compound & space group & theory & result \\
\hline
cubic Al4Cu3O12Sm & Im-3 & r2SCAN+U & crystal density 5.86 g/cm^3; energy above the convex hull of competing phases 12 meV atom⁻¹ \\
Cu$_2$In$_3$Al & R3m, rhombohedral & DFT-r2SCAN & crystal density 7.09 g/cm^3; energy above the convex hull of competing phases 54 meV atom⁻¹; E$_{coh}$ 3.16 eV per atom; density of states at the Fermi energy 0.31 per eV per atom \\